r²SCAN with HSE06 band edges predicts that a RuSb/AlN(0001̄) Schottky junction (remark: this method failed its lab check) has an n-type Schottky barrier of 3.30 eV and a p-type Schottky barrier of 2.30 eV.

r²SCAN with HSE06 band edges predicts that a VNi₂/ZnO(101̄0) Schottky junction (remark: this method failed its lab check) has an n-type Schottky barrier of -0.13 eV and a p-type Schottky barrier of 2.63 eV.

r²SCAN with HSE06 band edges predicts that a CoPt/SiGe(001) Schottky junction (remark: this method failed its lab check) has an n-type Schottky barrier of 0.83 eV and a p-type Schottky barrier of 0.20 eV.

r²SCAN+rVV10 with HSE06 band edges predicts that ThGe(100)/HfPdSn(110) (remark: this method failed a lab check: a barrier's change between two metals on one substrate) has an n-type Schottky barrier of 0.29 eV and a p-type Schottky barrier of 0.29 eV.